First-principles data

Calculations on LaH3 (110) (space group Fm-3m) (5.9-Å-thick slab) with PBE yield a conduction band minimum below the vacuum level of 1.60 eV.
With PBEsol, we obtain for Al-site Zn (site 2 of 2) in GaAlN2 (space group P3m1) (1 out of 8) an a of 3.149 Å, a c of 10.25 Å, a ⟨d⟩ from the doped site to its 4 NNs of 2.001 Å and a per-atom volume change ΔV/V_0 of 0.855 %.
Calculations on Si4Sn3Ge (space group Pm) with PET-OMAD-S (machine-learned potential) yield a volume per atom of 25.3 A^3/atom.
Calculations on a neutral vacant Zn site in zincblende ZnO (Zn-rich environment, 32 atoms per supercell) with PBE yield a defect formation energy of 5.25 eV.
Calculations on W2AlN (10-10) (space group P63/mmc) (7.4-Å-thick slab) with PBE yield a density of states N(E) averaged over approximately E_F ± 0.2 eV of 0.626 states/eV per atom.
Calculations on the (0001) surface of ω-Zr (space group P6/mmm) (11.4 Å film) with PBEsol yield a calculated bandgap energy of 0.00 eV. Experimentally, bulk Zr (ω, P6/mmm) has a band gap of 0 eV (a metal, no gap).
Calculations on KHg2 (space group Imma) with revPBE yield a density of states N(E) averaged over approximately E_F ± 0.2 eV of 0.445 states/eV per atom.
Calculations on a freestanding sheet of 2H-WSSe (thickness of 3 layers) with r2SCAN+D3(BJ) yield a conduction-band effective mass of 0.33 m₀.
With PBEsol, we obtain for Cr2In (space group I4/mmm) a density of states N(E) averaged over approximately E_F ± 0.2 eV of 0.905 states/eV per atom and a Fermi-surface average of v_F of 2.871 10⁵ m/s.
Calculations on Cl-site Te in LiCl (space group P63mc) (1 out of 24) with HSE06 yield a calculated largest E_g near the Fermi energy of 3.517 eV, a calculated gap between the highest occupied and lowest unoccupied levels of 1.279 eV, a total spin moment per cell of 1 Bohr magnetons and a maximum spin magnetic moment on a single atom of 0.465 Bohr magnetons. In the lab, undoped LiCl (Fm-3m) shows a band gap of 9.5 eV (approximate, exciton absorption not clearly separated, optical absorption).
With LDA, we obtain for Mn-site Mo in Mn2Al2PbGe (space group P4mm) (25% Mo doping) an a of 4.032 Å, a c of 6.057 Å, a ⟨d⟩ from the doped site to its 12 NNs of 2.726 Å and a per-atom volume change ΔV/V_0 of 4.855 %.
With LDA, we obtain for monoclinic CoGe (100) (5.7-Å-thick slab) (remark: doubtful: it includes the strain energy of another functional's geometry) a surface energy of 2.17 J m-2.